Computed values

- Co1 Mo1 Si1 [F-43m, no. 216], lattice fixed to that of HfCoSi: DFT (PBEsol) DOS within ~0.2 eV of EF 1.379 states/eV per atom, Fermi-surface average of vF 1.591 10⁵ m/s, maximum site-projected spin moment 0.447 Bohr magnetons, Drude plasma energy ħω_p averaged over directions 3.039 eV, product of resistivity and electron mean free path, averaged over directions 12.13 10⁻¹⁶ Ω m²
- Lu1 Ni4 Sn1 [F-43m, no. 216], (001)-plane biaxial strain: -1%: DFT (PBE) DOS within ~0.2 eV of EF 0.842 states/eV per atom
- Ag6InSn [P4/mmm], +2% uniaxial strain along [001], other dimensions held: DFT (PBEsol) DOS within ~0.2 eV of EF 0.311 states/eV per atom, strain energy 2.581 meV per atom, uniaxial stress (tension positive) 2.209 GPa
- Cd1 Li3 [Fm-3m, no. 225]: DFT (PBEsol) (remark: doubtful: the k-mesh, or the interpolation on it, may be too coarse) DOS within ~0.2 eV of EF 0.443 states/eV per atom, Fermi-surface average of vF 7.845 10⁵ m/s
- C2 Ni3 Ru3 Sc2 [P-4m2, no. 115], (001)-plane biaxial strain: +2%: DFT-LDA DOS within ~0.2 eV of EF 0.662 states/eV per atom
- HfPtTe4 [P2/m], at 4 GPa: DFT-LDA DOS within ~0.2 eV of EF 0.441 states/eV per atom
- Hf1 Si4 Ti1 [F222, no. 22], lattice fixed to that of TiVSi₄: DFT (PBEsol) DOS within ~0.2 eV of EF 0.314 states/eV per atom
- Mg2AgSn2 [I41/amd], +2.25% biaxial strain in the (100) plane: DFT (PBE) DOS within ~0.2 eV of EF 0.422 states/eV per atom
- Ga2 La1 [P6/mmm, no. 191], lattice fixed to that of LaCu₂: rSCAN DOS within ~0.2 eV of EF 0.560 states/eV per atom, Fermi-surface average of vF 4.857 10⁵ m/s
- Pt2AgZn [P4/mmm]: r2SCAN meta-GGA DOS within ~0.2 eV of EF 0.307 states/eV per atom, Fermi-surface average of vF 10.02 10⁵ m/s
- PTaC2 [R3m]: DFT (PBEsol) DOS within ~0.2 eV of EF 0.719 states/eV per atom, Fermi-surface average of vF 2.507 10⁵ m/s
- B2 ZrCu, (001)-plane biaxial strain: -1.5%: DFT (PBE) DOS within ~0.2 eV of EF 1.391 states/eV per atom, Fermi-surface average of vF 2.942 10⁵ m/s
- W2MoSi6 [I4/mmm]: DFT (PBEsol) DOS within ~0.2 eV of EF 0.088 states/eV per atom
- Co1 Cu3 [Pmm2, no. 25]: DFT (PBE) DOS within ~0.2 eV of EF 0.827 states/eV per atom, Fermi-surface average of vF 2.925 10⁵ m/s, spin polarization P close to the Fermi level -54.81 %, maximum site-projected spin moment 1.440 Bohr magnetons
- In3 Zr1 [Pm-3m, no. 221]: r2SCAN+rVV10 DOS within ~0.2 eV of EF 0.526 states/eV per atom, modulus of rigidity (Hill average) 21.62 GPa, E_VRH 59.77 GPa, elastic stiffness constant C11 105.3 GPa, elastic stiffness constant C12 74.49 GPa, elastic stiffness constant C44 27.12 GPa
- Hf1 Si4 Ti2 Zr1 [Pm, no. 6], under uniaxial strain of +3% in the [010] direction: AM05 (remark: doubtful: the k-mesh, or the interpolation on it, may be too coarse) DOS within ~0.2 eV of EF 0.269 states/eV per atom
- Pd3 Pt1 Si4 [Pm, no. 6]: DFT-LDA DOS within ~0.2 eV of EF 0.289 states/eV per atom
- Al2 Ti1 W1 [Pmmm, no. 47]: DFT (PBEsol) DOS within ~0.2 eV of EF 0.520 states/eV per atom, Fermi-surface average of vF 4.189 10⁵ m/s
- C1 N2 Nb2 W1 [Immm, no. 71]: DFT (PBE) DOS within ~0.2 eV of EF 0.498 states/eV per atom
- Hf1 Nb1 O6 Pb2 [P4/mmm, no. 123]: DFT-LDA DOS within ~0.2 eV of EF 0.359 states/eV per atom
- O4 Ti1 V1 [Cmmm, no. 65]: DFT (PBEsol) DOS within ~0.2 eV of EF 0.483 states/eV per atom, spin polarization P close to the Fermi level 98.73 %, maximum site-projected spin moment 0.938 Bohr magnetons
- β-dimolybdenum nitride, (001)-plane biaxial strain: -1%: DFT (PBEsol) DOS within ~0.2 eV of EF 0.665 states/eV per atom, strain energy 4.419 meV per atom, half-trace of the in-plane stress tensor (compression negative) -6.058 GPa
- PdNiSi2 [Pmc21], -2.4% uniaxial strain along [100]: r2SCAN meta-GGA DOS within ~0.2 eV of EF 0.276 states/eV per atom, uniaxial stress (tension positive) -1.892 GPa
- Mo1 Nb1 S3 Se1 [P3m1, no. 156], P = 6 GPa: DFT (PBE) DOS within ~0.2 eV of EF 0.417 states/eV per atom